DFT results

formula; symmetry; functional; remark; result
intermetallic Mg3Pd2Cu; P4/mmm, no. 123; PBEsol; doubtful; in-plane Drude plasma frequency 6.767 eV
ordered Cs0.5K0.5AsO2; C2, no. 5; PBEsol; -; E_form -1.49 eV atom⁻¹
LuNaKCsF6; I-4, no. 82; HSE06; -; volume 17.7 Å³/atom
Ga2InN2As; P3m1, no. 156; vdW-DF-cx; -; near-Fermi-level density of states (DOS, window half-width ≈ 0.2 eV) 0.107 states/eV per atom